Computed values

Compound, Space group, Functional, Electronic density of states near the Fermi level (within about 0.4 eV) [states/eV per atom]
hexagonal Zr3CuAl3Ge2, P-62m, r2SCAN meta-GGA, 0.332